Calculated properties

The reaction O-H* + SnMe(NMe2)3 → O-SnMe(NMe2)2* + HNMe2 (first ligand exchange) on (101)-oriented alpha-cristobalite SiO2 with a silanol number of 4.9 OH/nm2 (all single silanols) (1.63 nm² cell) was studied in r2SCAN+rVV10, where its vacuum-referenced highest occupied level of the unreacted slab equals -8.31 eV, its lowest unoccupied orbital energy of the unreacted slab on the vacuum scale equals -1.60 eV and its outward dipole moment of the cell at the transition state relative to the unreacted surface equals 0.70 e Å.